a mean-field microkinetic model on optB88-vdW//rev-vdW-DF2 (worse than guessing on published processes) gives thermal ALD of Ir on Ir(211) using sequential pulses of Ir(hfac)(CO)2, O3 and H2 (doses: 10 Pa for 2 s then 100 Pa for 10 s then 100 Pa for 10 s, with 5 s purges, hfac: hexafluoroacetylacetonate) (remark: this model missed its lab check; every site acts as a step edge in the model; the precursor already loosens a ligand as it lands; the model has no sink for the precursor's carbon, so any that stays limits growth; self-limited growth) a net Ir growth per cycle (300 °C) of 3.2 atoms/nm².